Calculated properties

Within PET-OMat-S (machine-learned potential), rhombohedral Rh2Cu3 (R-3m, rhombohedral) is found to have an E_form of 0.0 eV/atom. tetragonal MnPtZn2 (I4/mmm, tetragonal) (3 GPa) was studied in vdW-DF, where its average volume per atom equals 15 Å^3/atom. rhombohedral CaTiH4 (R-3m, rhombohedral) was studied in r2SCAN meta-GGA, where its near-Fermi-level density of states (DOS, window half-width ≈ 0.2 eV) equals 0.277 states/eV per atom, its shear modulus (VRH average) equals 54.34 GPa, its Young's modulus (Voigt–Reuss–Hill average) equals 133.9 GPa, its elastic stiffness constant C11 equals 146.6 GPa, its elastic stiffness constant C12 equals 53.95 GPa and its elastic stiffness constant C13 equals 41.00 GPa. Within r2SCAN meta-GGA, monoclinic BaSrCdLaTe4 (P2/m, monoclinic) is found to have a lattice constant a of 8.051 Å, a lattice constant b of 4.651 Å, a length of lattice vector c of 8.252 Å, a density of 5.622 g/cc and a mean nearest-neighbour (NN) spacing of 3.242 Å.